First-principles data

| Compound | System | Functional | Remark | Final-state term of ΔE$_{B}$(O 1s) relative to the substrate peak [eV] |
|---|---|---|---|---|
| hydroxylated (0001) slab of wurtzite ZnO (bridging OH: 5.6 nm⁻²) | surface O atom (bonded to H and Zn, and to Hf of the adsorbate; donating an H bond to O; 0.5 Å above the adsorbate-free surface's top heavy atom; one of 2 alike) beside intact adsorbed Hf(NMe2)4, at a coverage of 0.92/nm² | r2SCAN ΔSCF on r2SCAN+rVV10 geometries | its lab check passed, but had no case like this; the slab has an unscreened polarization field; a bond of the surface opens | 0.90 |